Computed values

* BiSbSe2Te, P substituting for Se (next to 1 Bi and 2 Sb) in a sheet, 1 in 8: RPBE+D3 work function 5.4 eV
* NbTiO4 in I-4m2, (100) surface, 5.9 Å film: DFT (PBEsol) work function 3.5 eV
* Si3CGe2 (11-20) surface in No. 156, 7.3 Å film: DFT-LDA work function 4.8 eV
* LiZrTa (10-10) surface in No. 194, 4.1 Å film: DFT (PBE) work function 3.0 eV
* MoCo2B4 (100) surface in No. 71, 7.6 Å film: DFT-LDA work function 5.6 eV
* NbMo (100) surface in No. 65, 6.4 Å film: AM05 work function 3.2 eV
* Co2Pd (11-20) surface in No. 164, 3.9 Å film: DFT (PBE) work function 4.5 eV
* AuCu (11-20) surface in No. 187, 5.7 Å film: DFT (PBE) work function 4.9 eV